According to r2SCAN+U shifted to the HSE06 gap, MnGa2F6 (C2/c) has a refractive index at long wavelengths of 1.53, an electronic permittivity of 2.35, a refractive index at 589 nm of 1.55, a birefringence at long wavelengths of 0.036, a birefringence at 589 nm of 0.042 and a Abbe number of 42.
At the hybrid DFT (HSE06) level, BaErMn2O5 (P4/nmm) (remark: 4f moments left out) shows a sizes of the largest moments within atomic spheres (Mn) of 3.94 μB.